According to transition-state theory on r2SCAN+rVV10 with PBEsol's prefactor, one adsorbed Al atom at a B-type step (triangular microfacet) of Al(111) with an alternating Al–Mn step edge (remark: this method missed its lab check on barriers; the added element's arrangement is assumed) has a single-path rate of adatom descent at the step via atomic exchange at 25 °C of 2.5e+10 s⁻¹.
At the transition-state theory on r2SCAN+rVV10 level, one Zr adatom at the triangular-microfaceted B step of the Ir(111) surface (remark: this method missed its lab check on barriers; the program warned about an electronic state; the prefactor is assumed, and may be tenfold off) shows a single-path rate of adatom descent at the step via atomic exchange at 25 °C of 1.0 s⁻¹, a single-path rate of adatom descent at the step via atomic exchange at 100 °C of 320 s⁻¹, a single-path rate of adatom descent at the step via atomic exchange at 250 °C of 220000 s⁻¹ and a single-path rate of adatom descent at the step via atomic exchange at 400 °C of 8.2e+06 s⁻¹.
According to transition-state theory on r2SCAN+rVV10, a single Ta adatom at a densely packed step edge of Cu(100) (remark: this method missed its lab check on barriers; the adatom is metastable, as it's lower once it enters or rearranges the surface; functionals disagree on its spin; the prefactor is assumed, and may be tenfold off) has a single-path rate of adatom descent at the step via atomic exchange at 25 °C of 1e+08 s⁻¹, a single-path rate of adatom descent at the step via atomic exchange at 100 °C of 7.5e+08 s⁻¹, a single-path rate of adatom descent at the step via atomic exchange at 250 °C of 7.4e+09 s⁻¹ and a single-path rate of adatom descent at the step via atomic exchange at 400 °C of 2.6e+10 s⁻¹.
According to transition-state theory on PBEsol, one Nb adatom at the triangular-microfaceted B step of the Pd(111) surface (remark: the same calculation in r2SCAN+rVV10 missed its lab check on barriers; the adatom is metastable, as it's lower once it enters or rearranges the surface; the program warned about an electronic state; the prefactor is assumed, and may be tenfold off) has a single-path rate of adatom descent at the step via atomic exchange at 25 °C of 8.6e+10 s⁻¹ and a single-path rate of adatom descent at the step via atomic exchange at 100 °C of 1.9e+11 s⁻¹.
At the transition-state theory on r2SCAN+rVV10 level, a single In adatom at a densely packed step edge of Pt(100) (remark: this method missed its lab check on barriers; the program warned about an electronic state; the prefactor is assumed, and may be tenfold off) shows a single-path rate of adatom descent at the step via atomic exchange at 25 °C of 0.0035 s⁻¹, a single-path rate of adatom descent at the step via atomic exchange at 100 °C of 3.7 s⁻¹, a single-path rate of adatom descent at the step via atomic exchange at 250 °C of 10000 s⁻¹ and a single-path rate of adatom descent at the step via atomic exchange at 400 °C of 840000 s⁻¹.
At the transition-state theory on PBEsol level, one adsorbed Rh atom at an A-type step (square microfacet) of Rh(111) with an alternating Rh–Sn step edge (remark: the same calculation in r2SCAN+rVV10 missed its lab check on barriers; the added element's arrangement is assumed; the prefactor is assumed, and may be tenfold off) shows a single-path rate of adatom descent at the step via atomic exchange at 25 °C of 6.6e+09 s⁻¹, a single-path rate of adatom descent at the step via atomic exchange at 100 °C of 2.4e+10 s⁻¹ and a single-path rate of adatom descent at the step via atomic exchange at 250 °C of 1e+11 s⁻¹.
According to transition-state theory on PBEsol with r2SCAN+rVV10's prefactor, one Mg adatom at the triangular-microfaceted B step of the Au(111) surface (remark: the same calculation in r2SCAN+rVV10 missed its lab check on barriers; the prefactor is assumed, and may be tenfold off) has a single-path rate of adatom descent at the step via atomic exchange at 25 °C of 1.7e+10 s⁻¹ and a single-path rate of adatom descent at the step via atomic exchange at 100 °C of 4.5e+10 s⁻¹.
At the transition-state theory on r2SCAN+rVV10 with PBEsol's prefactor level, a single Bi adatom at a close-packed step of Ta(110) (remark: this method missed its lab check on barriers; the program warned about an electronic state; the slab's magnetism may be an artefact; the prefactor is assumed, and may be tenfold off) shows a single-path rate of adatom descent at the step via atomic exchange at 25 °C of 0.00017 s⁻¹, a single-path rate of adatom descent at the step via atomic exchange at 100 °C of 0.26 s⁻¹, a single-path rate of adatom descent at the step via atomic exchange at 250 °C of 1100 s⁻¹ and a single-path rate of adatom descent at the step via atomic exchange at 400 °C of 110000 s⁻¹.
At the transition-state theory on PBEsol with r2SCAN+rVV10's prefactor level, a single Ir atom adsorbed at an A-type, square-microfaceted step of Re(0001) (remark: the same calculation in r2SCAN+rVV10 missed its lab check on barriers; the prefactor is assumed, and may be tenfold off) shows a single-path rate of adatom descent at the step via atomic exchange at 25 °C of 4.7 s⁻¹, a single-path rate of adatom descent at the step via atomic exchange at 100 °C of 1100 s⁻¹, a single-path rate of adatom descent at the step via atomic exchange at 250 °C of 530000 s⁻¹ and a single-path rate of adatom descent at the step via atomic exchange at 400 °C of 1.7e+07 s⁻¹.
At the transition-state theory on PBEsol level, one Zr adatom at the triangular-microfaceted B step of the Hf(0001) surface (remark: the same calculation in r2SCAN+rVV10 missed its lab check on barriers; the prefactor is assumed, and may be tenfold off) shows a single-path rate of adatom descent at the step via atomic exchange at 25 °C of 1.3e+10 s⁻¹ and a single-path rate of adatom descent at the step via atomic exchange at 100 °C of 3.3e+10 s⁻¹.
At the transition-state theory on PBEsol with r2SCAN+rVV10's prefactor level, a single Cr adatom at a close-packed step of Ag(100) (remark: the same calculation in r2SCAN+rVV10 missed its lab check on barriers; the prefactor is assumed, and may be tenfold off) shows a single-path rate of adatom descent at the step via atomic exchange at 25 °C of 83000 s⁻¹, a single-path rate of adatom descent at the step via atomic exchange at 100 °C of 2.8e+06 s⁻¹, a single-path rate of adatom descent at the step via atomic exchange at 250 °C of 1.5e+08 s⁻¹ and a single-path rate of adatom descent at the step via atomic exchange at 400 °C of 1.4e+09 s⁻¹.
According to transition-state theory on RPBE with PBEsol's prefactor, one W adatom at the triangular-microfaceted B step of the Ru(0001) surface (remark: the same calculation in r2SCAN+rVV10 missed its lab check on barriers; the adatom is metastable, as it's lower once it enters or rearranges the surface; the prefactor is assumed, and may be tenfold off) has a single-path rate of adatom descent at the step via atomic exchange at 25 °C of 44000 s⁻¹, a single-path rate of adatom descent at the step via atomic exchange at 100 °C of 1.6e+06 s⁻¹, a single-path rate of adatom descent at the step via atomic exchange at 250 °C of 9.3e+07 s⁻¹ and a single-path rate of adatom descent at the step via atomic exchange at 400 °C of 8.9e+08 s⁻¹.
At the transition-state theory on PBEsol with r2SCAN+rVV10's prefactor level, one W adatom at the triangular-microfaceted B step of the Os(0001) surface (remark: the same calculation in r2SCAN+rVV10 missed its lab check on barriers; the prefactor is assumed, and may be tenfold off) shows a single-path rate of adatom descent at the step via atomic exchange at 25 °C of 5.6e-06 s⁻¹, a single-path rate of adatom descent at the step via atomic exchange at 100 °C of 0.020 s⁻¹, a single-path rate of adatom descent at the step via atomic exchange at 250 °C of 220 s⁻¹ and a single-path rate of adatom descent at the step via atomic exchange at 400 °C of 39000 s⁻¹.
According to transition-state theory on r2SCAN+rVV10 with PBEsol's prefactor, a single Ti atom adsorbed at an A-type, square-microfaceted step of Zr(0001) (remark: this method missed its lab check on barriers; functionals disagree on its spin; the slab's magnetism may be an artefact; the prefactor is assumed, and may be tenfold off) has a single-path rate of adatom descent at the step via atomic exchange at 25 °C of 58000 s⁻¹, a single-path rate of adatom descent at the step via atomic exchange at 100 °C of 2.2e+06 s⁻¹, a single-path rate of adatom descent at the step via atomic exchange at 250 °C of 1.4e+08 s⁻¹ and a single-path rate of adatom descent at the step via atomic exchange at 400 °C of 1.4e+09 s⁻¹.